First-principles data

At the ωB97M-V//r²SCAN+rVV10 level, the reaction ScBr2* + F* + HBr(g) → ScBr3* + HF(g) at a top Sc atom (originally bonded to 5 F) on fivefold-coordinated site on ScF3(100) (in-plane supercell area: 1.62 nm2) (remark: not checked against measurements; a state may be metastable) shows a reaction energy of the ligand's uptake of 0.57 eV.
According to r²SCAN+rVV10 in VASP, AlCl3 on fluorinated cubic bixbyite In2O3(111) with F_br at 3.4 nm⁻² (intact molecule, surface coverage 0.56 nm^-2) (remark: not checked against measurements; a bond of the surface opens) has an adsorption energy (against half a free Al2Cl6 molecule) of -2.14 eV.
At the GGA-PBEsol level, the open step edge parallel to [11-2] between (111) terraces of elemental rhodium (No. 225) (unreconstructed, monatomic step, from vicinal (465), terrace width 13.3 Å) (remark: such dipoles came out smaller than the few measured ones) shows a step dipole moment per period (positive if it lowers the work function) of 0.369 D.
According to r²SCAN-D4//ωB97X-D3(BJ), the gas-phase dissociative ionization e⁻ + TaCl5(SMe2) → TaCl4(SMe2) + Cl⁺ + 2 e⁻ (remark: not checked against measurements) has a thermochemical threshold energy at 0 K of 16.80 eV.
According to ωB97M-V//ωB97X-D3(BJ), the gas-phase DI channel e⁻ + VO2F → 2e⁻ + VOF⁺ + O (remark: not checked against measurements; unsure, as CCSD(T) disagrees) has a thermochemical threshold energy at 0 K of 13.97 eV.
At the HSE06 ΔSCF on r²SCAN geometries level, a Zn atom (neighbours O at 1.86, 1.86 and 2.01 Å; nearest metal In at 3.02 Å; 2.51 Å from the defect) at an O vacancy (charge +2; the missing O was bonded to 3 In and 1 Zn; nearest metals In at 2.4 Å, In at 2.4 Å, In at 2.5 Å, Zn at 2.5 Å and Zn at 3.2 Å) in amorphous mixed oxide of indium, gallium and zinc in the atomic proportions 4:1:1 (remark: not checked against measurements; a learned potential made the glass; without the cell's charged background, about 0.2 eV higher per unit of positive charge) shows a core-level Zn 2p binding-energy shift (relative to its element's mean in the defect-free film) of 0.38 eV.
At the r²SCAN+rVV10 level, the reaction SiH2Cl2(g) → SiH2Cl* + Cl* (dissociative adsorption; the two halves go to the two atoms of one dimer) at whichever two nearby dimer atoms give the lowest path (bare Si and bare Si) on clean Ge(001)-2×1 whose outermost atomic layer is Si (2.56 nm² simulation cell) (remark: not checked against measurements) shows an adsorption energy before reaction (negative if bound) of -0.42 eV, a reaction energy (from the separated reactants to the product) of -2.33 eV and a reaction energy (from the separated reactants to the product, at the best site found) of -2.40 eV.
At the rev-vdW-DF2 level, CCHCHCCHCO adsorbed on Ir(111) shows a net Bader charge on the adsorbate of -0.71 e, a work function change on adsorption (one adsorbate per 1.03 nm²) of -0.47 eV and a highest harmonic wavenumber of the adsorbate of 3071 cm-1.
At the PBE0-D3(BJ)/SMD//B3LYP-D4 level, aqueous Si–N cleavage of the Si(OH)3-NH2 cluster model of SiN_x with water as the reactant and HF as the promoter (plus 3 explicit H2O, etchant conc. 1 M, proceeding associatively on a path other than the lowest found) (remark: this method missed its lab check; ωB97M-V's Si-N barriers are far below those from measured etch rates) shows a Gibbs energy barrier at 25 °C (largest rise from the reactants or any minimum reached first) of 50.8 kJ/mol.
According to DFT-LDA, antipolar HfO2 (orthorhombic, Pbca, No. 61) with cation-site occupancies of 6.25% Y and 6.25% Sc and a compensating O-site vacancy fraction of 3.12% (zero stress, one Hf28Y2Sc2O62 special quasirandom structure (SQS)) (remark: not checked against measurements) has an energy relative to the polar Pca21 phase of -3.9 meV per formula unit.
According to r²SCAN, a Ga atom (bonded to 4 O; 3.44 Å from the defect) at interstitial H (charge +1; as a hydroxyl; nearest metals Ga at 2.3 Å, Ga at 2.4 Å, Ga at 2.5 Å, Ga at 2.5 Å and Ga at 3.1 Å) in amorphous ternary oxide containing gallium and zinc in a mole ratio of 5 to 1 (remark: not checked against measurements; a learned potential made the glass; without the cell's charged background, about 0.2 eV higher per unit of positive charge; with the core hole its sign may differ) has an initial-state Ga 1s binding-energy shift (relative to its element's mean in the defect-free film) of 0.02 eV and an initial-state Ga 1s binding-energy shift (relative to the same atom without the defect) of 0.18 eV.
According to HSE06 on r²SCAN+rVV10 geometries, a freestanding ZrO2 membrane with (110) faces and 6 cation layers, derived from the tetragonal P42/nmc polymorph (O exchanged for NH on both surfaces at 1 per 26 Å² each, indexed to lattice parameters 3.6, 3.6 and 5.2 Å) (remark: not checked against measurements; it may have no barrier to the lower form; sensitive to the arrangement of H; only metastable; the k-mesh can miss a band edge) has an ionisation energy (mean of both faces) of 6.30 eV, an electron affinity (mean of both faces) of 2.54 eV and a calculated band gap (counting any surface states) of 3.76 eV.
At the harmonic transition-state theory on RPBE//rev-vdW-DF2 level, the elementary step MoO2Cl2* → MoO2Cl* + Cl* on Si-terminated MoSi2(112) (tetragonal phase) at an initial Cl* coverage of 8.1 nm⁻² (periodic surface cell of 1.24 square nanometres) (remark: the layer has a lower arrangement that the search missed; the surface itself rearranges; the layer rearranges into a higher form than its reference, and a lower one may exist; may include a further rebuilding of the surface; no saddle was found on the path; may be too fast, as any rise to the separated fragments isn't counted) shows a log10 of the reaction probability per collision from the gas (300 °C, if the layer doesn't block it) of -25.9.
According to B3LYP-D4/C-PCM, the second transition state in the aqueous cleavage of the Si-O bond of Si(NHSiH3)(OSiH3)(OH)-OSiH3 (a cluster model of silicon oxynitride) by HF with H3O⁺ (3 further explicit waters, etchant at 1 mol/L, its parts already together, associative path; at this point: Si-O breaks and H transfer) has a Si-O distance (bond to the leaving group) of 2.324 Å and a magnitude of the imaginary frequency of 136 cm-1.
According to scalar-relativistic ωB97M-V, an isolated In⁰–Ta⁰ atom pair (b = 0 trajectory on the lowest electronic state found, as a function of relative translational energy) (remark: not checked against measurements) has a distance of closest approach (at 300 eV) of 0.976 Å, a distance of closest approach (at 1000 eV) of 0.734 Å and a distance of closest approach (at 3000 eV) of 0.541 Å.
According to CCSD(T)//ωB97X-D3(BJ), the gas-phase dissociative ionization e⁻ + AlF(NH2)2 → Al(NH2)2 + F⁺ + 2 e⁻ (remark: not checked against measurements) has a thermochemical threshold energy at 0 K of 24.24 eV.
At the r²SCAN level, the β polymorph of Ga2O3 (C2/m) with 6.3×10²⁰ scandium atoms per cm³ in place of 1.67% of its gallium atoms (neutral dopant in a periodic supercell, site coordinated by 6 O, undoped r2SCAN lattice parameters, without SOC) (remark: not checked against measurements) shows a dopant scattering potential for electrons (rms matrix element times cell volume, between states 0.56 Å⁻¹ apart and 0.92 eV from the band edge) of 37 eV Å³.
According to rev-vdW-DF2, the band of the symmetric N-H stretch of weakly hydrogen-bonded NH2 bonded to Si (2 modes per cell) at the reacting site after the step N-H* + Si(nPr)Cl3 → N-Si(nPr)Cl2* + HCl on NH2/NH-terminated β-Si3N4(0001) (6.0 NH2 nm⁻², 6.0 NH nm⁻²) (slab model with a cell area of 1.5 nm²) (remark: such values missed their lab check in r2SCAN+rVV10; the product may have lower forms) has a harmonic wavenumber (intensity-weighted mean) of 3395 cm-1.
According to ωB97M-V//ωB97X-D3(BJ), the reaction (CF3)2CHOH(g) + e⁻ → CF3CHOH⁺(g) + CF3(g) + 2e⁻ (parent molecule: hexafluoroisopropanol) has a thermochemical threshold energy at 0 K of 12.00 eV.
According to PBE0-D3(BJ), the gas-phase reaction SiCl3(NEtMe) → SiHCl3 + MeN=CHMe has a magnitude of the transition state's imaginary frequency of 651 cm-1, a C-H distance in the transition state (breaking bond) of 1.844 Å, a Si-N distance in the transition state (breaking bond) of 1.813 Å and a Si-H distance in the transition state (forming bond) of 1.613 Å.
At the rev-vdW-DF2 level, Ru(CO)4* → Ru(CO)3* + CO* on Ru(0001) precovered with 7.9 O atoms/nm² (periodic surface cell of 1.02 square nanometres) shows a Ru-O distance in the transition state (breaking bond) of 2.93 Å, a magnitude of the transition state's imaginary frequency (rigid slab) of 66 cm-1, a net Bader charge on the adsorbate in the transition state of -0.22 e and a zero-point correction to the forward barrier of -0.01 eV.
At the r²SCAN level, an O atom (of a hydroxyl; neighbours Zn at 2.01 Å (which has 4 O), In at 2.15 Å (5 O), In at 2.23 Å (7 O); H at 0.997 Å; 1.0 Å from the defect) at interstitial H (charge -1; as a hydroxyl; nearest metals Zn at 2.4 Å, Zn at 2.5 Å, In at 2.5 Å, In at 2.6 Å and In at 2.7 Å) in amorphous ternary oxide containing indium and zinc in a mole ratio of 1 to 1 (remark: not checked against measurements; a learned potential made the glass; it may ionize in a larger cell; metals trap two of the electrons, and in HSE06 such forms are almost never as stable as charge +1; includes a lasting rearrangement of the glass; without the cell's charged background, about 0.2 eV higher per unit of positive charge; with the core hole its sign may differ) shows an initial-state O 1s binding-energy shift (relative to its element's mean in the defect-free film) of 0.64 eV and an initial-state O 1s binding-energy shift (relative to the same atom without the defect) of 0.56 eV.
According to HSE06 on r²SCAN geometries, an O atom (bonded to 2 In, 1 Ga and 1 Zn at 1.88 to 2.23 Å) in amorphous mixed oxide of indium, gallium and zinc in the atomic proportions 3:1:2 (defect-free quenched configuration #2) (remark: such values missed their lab check; a learned potential made the glass) has a quadrupole coupling C_Q of ¹⁷O of 3.24 MHz.
According to transition-state theory on optB88-vdW//r²SCAN+rVV10, the reaction C2H5O* → C2H4 + OH* at a full inhibitor layer of ethanol (bound by EtOH + OH* → C2H5O* + H2O; 5.6 per nm²) on Cu2O(100) with 5.6 bridging OH per nm² (a model of copper's native oxide) (1.43 nm² cell) (remark: r2SCAN+rVV10 missed its lab check on layers' densities and losses) has a log10 of the net rate per site in s⁻¹, ignoring competing reactions (150 °C) of -14.4, a log10 of the net rate per site in s⁻¹, ignoring competing reactions (250 °C) of -9.0, a log10 of the net rate per site in s⁻¹, ignoring competing reactions (350 °C) of -5.4 and a log10 of the net rate per site in s⁻¹, ignoring competing reactions (450 °C) of -2.8.
According to PBEsol + Boltzmann transport with a constant mean free path, L12 TaRh3 (relaxed using the r2SCAN functional) (remark: the same calculation in r2SCAN missed its lab check) has an ordinary weak-field Hall coefficient at 295 K (negative if electron-like) of 1.01 ×10⁻¹⁰ m³/C.
At the PBEsol + Boltzmann transport with a constant mean free path level, Heusler CuAuZn2 (No. 225) (relaxed using the r2SCAN functional) (remark: the same calculation in r2SCAN missed its lab check; the lattice has imaginary phonons at 295 K in one or more functionals) shows an ordinary weak-field Hall coefficient at 295 K (negative if electron-like) of 0.486 ×10⁻¹⁰ m³/C.
According to r²SCAN, an O atom (bonded to 2 In, 1 Ga and 1 Zn; to 1 In, 1 Ga and 2 Zn without the defect; 2.72 Å from the defect) at an O vacancy holding one H (charge -1; as H on metal; the missing O was bonded to 2 In and 2 Zn; nearest metals Zn at 1.9 Å, In at 1.9 Å, Zn at 2.3 Å, In at 2.6 Å and Zn at 3.7 Å) in amorphous mixed oxide of indium, gallium and zinc in the atomic proportions 2:1:3 (remark: not checked against measurements; a learned potential made the glass; it may ionize in a larger cell; metals trap two of the electrons, and in HSE06 such forms are almost never as stable as charge +1; without the cell's charged background, about 0.2 eV higher per unit of positive charge; with the core hole its sign may differ) has an initial-state O 1s binding-energy shift (relative to its element's mean in the defect-free film) of -0.53 eV and an initial-state O 1s binding-energy shift (relative to the same atom without the defect) of 0.00 eV.
At the optB88-vdW//r²SCAN+rVV10 level, the reaction OH* + triazole → C2H2N3* + H2O (triazole = 1,2,4-triazole) on a-SiO2 (4.1 OH/nm²) (1.45 nm² periodic slab model) (remark: not checked against measurements; one patch of a glass that a learned potential made; the slab has a lower form) shows a reaction energy (from the separated reactants to the adsorbed products) of -0.34 eV, a reaction energy (from the separated reactants to the separated products) of 0.40 eV, a reaction energy (from the separated reactants to the separated products, with the surface annealed) of 0.18 eV and a desorption energy of the gaseous product of 0.74 eV.
According to rev-vdW-DF2//r²SCAN+rVV10, the reaction MoCl5 → MoCl4* + Cl* at a full inhibitor layer of pyridine (bound by pyridine → C5H4N* + H*; 3.8 per nm²), less one molecule per cell, on bare C54 TiSi2(001) surface (1.57 nm² periodic slab model) (remark: not checked against measurements; the inhibitors move aside, over an unknown barrier; the slab has a lower form) has a transition-state energy (relative to the separated reactants) of -3.77 eV, an activation barrier (from the adsorbed state) of 0.28 eV and a shift of the transition-state energy by the inhibitor (inhibited less uninhibited surface, each at its best site) of 3.03 eV.
At the r²SCAN level, L21 Pd2HfAl (remark: not checked against measurements; the lattice has imaginary phonons at 295 K in one or more functionals) shows a share of the projected density of states at the Fermi level (Hf s orbitals) of 1 %, a share of the projected density of states at the Fermi level (Hf p orbitals) of 1 %, a share of the projected density of states at the Fermi level (Hf d orbitals) of 40 %, a share of the projected density of states at the Fermi level (Al s orbitals) of 1 %, a share of the projected density of states at the Fermi level (Al p orbitals) of 18 % and a share of the projected density of states at the Fermi level (Pd s orbitals) of 5 %.
According to r²SCAN ΔSCF on r²SCAN+rVV10 geometries, a surface W atom (bonded to H and 10 W; level with the adsorbate-free surface's top heavy atom; one of 2 alike) beside intact adsorbed HfCp(NMe2)3 on uncovered (110) face of tungsten (adsorbate coverage of 0.88 per nm²) (remark: its lab check passed, but had no case like this) has a core-level W 4f7/2 binding energy (from the Fermi level, calibrated to one measured line) of 31.09 eV, a core-level W 4f7/2 binding-energy shift (relative to the substrate's own line) of -0.30 eV, an initial-state part of the W 4f7/2 shift (relative to the substrate's own line) of -0.12 eV and a final-state (screening) part of the W 4f7/2 shift (relative to the substrate's own line) of -0.18 eV.
According to transition-state theory on rev-vdW-DF2//r²SCAN+rVV10 (no better than guessing on published processes), the initial uptake of Hf(NO3)4 with no inhibitor on bare Cu(111) versus amorphous HfO2 with 6.7 OH per nm² (precursor at 10 Pa) (remark: this method missed its lab check on sticking probabilities; first steps on ideal surfaces, not a film's selectivity; one patch of a glass that a learned potential made; this approach missed its lab check on selectivity; uptake on Cu(111) may be too high; uptake on HfO2 may be too high) has a log10 of the uptake rate on Cu(111) over that on HfO2 (150 °C) of 0.0, a log10 of the uptake rate on Cu(111) over that on HfO2 (250 °C) of 0.0 and a log10 of the uptake rate on Cu(111) over that on HfO2 (350 °C) of 0.1.